Within DFT-r2SCAN, CPbTi2 (P63/mmc, #194) is found to have a distance between the nearest titanium and carbon atoms of 2.15 Å and a distance between the nearest titanium and lead atoms of 3.04 Å. Electrons in LaBiO3 (Pnma) was studied in r2SCAN + SOC, where its S (300 K, doping 1e+18 cm⁻³) equals -677 uV/K, its S (300 K, doping 1e+19 cm⁻³) equals -479 uV/K, its S (300 K, doping 1e+20 cm⁻³) equals -286 uV/K and its S (300 K, doping 1e+21 cm⁻³) equals -123 uV/K. Within PBEsol + SOC, ThCu2 (P6/mmm) is found to have a dimensionless electron–phonon coupling (EPC) strength λ of 0.50, a partial λ of the lowest three phonon branches relative to λ_tot of 68 %, a superconducting critical temperature Tc of 0.68 K, an anisotropic Tc of 0.70 K, a superconducting transition temperature from the McMillan formula of 0.80 K and a superconducting transition temperature from the Allen–Dynes formula of 0.82 K. Within DFT-r2SCAN, half-Heusler CoSnTa (F-43m, #216) (remark: signs depend on the cell's orientation) is found to have an e14 component of the piezoelectric stress tensor of -1.22 C/m². Ca2O7Ru2 (Ima2, #46) was studied in DFT-r2SCAN, where its percent expansion of the a axis for 1% volume expansion equals 0.31, its percentage b-axis strain at 1% volumetric strain equals 0.45 and its linear strain along c (%) per 1% increase in volume equals 0.24. Ba5Ir2O9 (P321, #150) was studied in DFT-r2SCAN, where its optical permittivity ε_opt equals 5.28, its vibrational part of the static dielectric constant equals 13.1, its refractive index n equals 2.30, its n_max − n_min equals 0.384, its R (below Eg) equals 0.155 and its high-frequency polarizability α∞ equals 37.3 Å³ per formula unit. Mobile holes (h⁺) in silver aluminium oxide (Pna21, #33) was studied in r2SCAN + SOC (remark: The undoped crystal's own electrons and holes change the coefficient by 10 μV/K or more up to 10¹⁸ per cm³ at 900 K, and the second set's often at heavier doping and lower temperature too. Those values hang on the gap, and on giving electrons and holes the same relaxation time. r2SCAN usually makes a gap too narrow. HSE06 gives these bands a gap of 2.35 eV), where its S (900 K, doping 1e+18 cm⁻³) equals 404 uV/K, its S (900 K, doping 1e+19 cm⁻³) equals 667 uV/K, its S (900 K, doping 1e+20 cm⁻³) equals 475 uV/K and its S (900 K, doping 1e+21 cm⁻³) equals 279 uV/K. Within DFT-r2SCAN, SrLa2F8 (Cm) is found to have a static dielectric constant of 10.